Computed values

Crystal  Symmetry  System  Theory  Remark  Result  expt.
C15 CaIr₂  Fd3̄m, no. 227  neutral B interstitial, 24-site supercell, μ_Ca at the Ca-rich limit  DFT-r2SCAN  doubtful: it includes the strain energy of another functional's geometry  energy of formation 1.74 eV  -
(100) β-Ga₂O₃ surface  C2/m, no. 12  t_film = 11.9 Å  DFT-PBE  -  calculated minimum direct band gap 2.172 eV  bulk Ga2O3 (β, C2/m): smallest direct gap = 4.9 eV (ARPES)
NaCl-type BaO  -  -  DFT-PBEsol  -  ΔEf -2.56 eV atom⁻¹  formation enthalpy = -553.5 kJ/mol, or -2.868 eV/atom (NaCl type, 298 K)
orthorhombic RuB₂  -  neutral interstitial B, supercell of 24 atoms  DFT-r2SCAN  -  maximum host-atom displacement 0.139 angstrom  -
(100) Ti₃VCN surface  Imm2, no. 44  t_film = 8.1 Å  optB88-vdW  -  work function 3.25 eV  -
(100) beta-BaZn₂P₂ surface  -  t_film = 4.0 Å  AM05  -  electron affinity 2.08 eV  -
TiTaCN  R3m, no. 160  -  PET-OMAD-S (machine-learned potential)  -  volume per atom 10.2 A^3/atom  -
guanajuatite (Bi₂Se₃)  -  sheet, 2-layer-thick film  r²SCAN+D3(BJ)  -  mean nearest-neighbour distance 2.753 angstrom; thickness between the outermost atoms 11.64 angstrom; average layer-to-layer distance 6.185 angstrom  -
SnPb2CGe2  I-4m2  -  DFT-PBEsol  -  N(E) within ~0.2 eV of EF 0.296 states/eV per atom  -
GeSb₂Te₄  R3m, no. 160  sheet, 1L  rev-vdW-DF2  doubtful  ionization energy 4.76 eV  -
(112̄0) CuPt-ordered Ga₀.₅Al₀.₅As surface  R3m, no. 160  t_film = 6.0 Å  PET-MAD-S 1.6 (machine-learned potential)  -  specific surface energy 0.82 J/m2  -
ordered ZnS₀.₇₅Te₀.₂₅  P3m1, no. 156  -  RPBE  -  calculated energy band gap 0.47 eV  -